Calculated properties

PBE+U predicts that Na₄Cr₃NiO₈ (space group P2/m, No. 10) has a unit cell dimension a of 5.245 angstrom, a b lattice parameter of 6.068 angstrom, a c lattice constant of 5.642 angstrom and a β (conventional cell) of 108.2 degrees. DFT-PBEsol gives CrCo₄Ga₃ (space group P4/mmm, No. 123) (P = 16 GPa) a unit cell dimension a of 2.779 angstrom, a c lattice constant of 11.04 angstrom, a D_calc of 9.672 g/cc, a mean distance to the closest neighbouring atom of 2.395 angstrom, a minimum first-shell coordination distance d_min of Cr of 2.373 angstrom and a maximum first-shell bond length around chromium of 2.373 angstrom. DFT-r2SCAN predicts that W2P3 (space group C2/m) has a unit cell dimension a of 12.71 angstrom, a b lattice parameter of 3.219 angstrom, a c lattice constant of 9.254 angstrom, a D_calc of 9.834 g/cc, a mean distance to the closest neighbouring atom of 2.385 angstrom and a β (conventional cell) of 124.8 degrees. r2SCAN+rVV10 gives TiSn3S4Se4 (space group Pm) (-1.5% uniaxial strain along [010]) a unit cell dimension a of 6.478 angstrom, a b lattice parameter of 3.627 angstrom, a c lattice constant of 12.24 angstrom, a D_calc of 4.899 g/cc, a mean distance to the closest neighbouring atom of 2.563 angstrom and a minimum first-shell coordination distance d_min of Ti of 2.416 angstrom.